Simulation summary

* SrAl2C2 (strontium aluminum carbide) in P-3m1, elements: metals: r2SCAN meta-GGA minimum site-exchange energy of two unlike atoms 5.75 eV
* BaAu2SnSe4 (barium gold tin selenide) in C2221, elements: metals: r2SCAN meta-GGA minimum site-exchange energy of two unlike atoms 1.63 eV
* Ag2MgSiSe3S in Cm: r2SCAN meta-GGA minimum site-exchange energy of two unlike atoms 0.17 eV
* RbAgHfTe2S in P21/m, elements: metals: r2SCAN meta-GGA (remark: another defect is cheaper) minimum site-exchange energy of two unlike atoms 1.73 eV
* intermetallic Co2Al9 in P21/c: r2SCAN meta-GGA minimum site-exchange energy of two unlike atoms 2.22 eV
* YMn2B2C in I4/mmm, elements: metals: r2SCAN meta-GGA minimum site-exchange energy of two unlike atoms 2.77 eV
* RbGaPo2 in I4/mcm, elements: metals: HSE06 hybrid DFT minimum site-exchange energy of two unlike atoms 3.16 eV
* Sm2MgSi2 in P4/mbm, elements: metals: r2SCAN meta-GGA minimum site-exchange energy of two unlike atoms 2.35 eV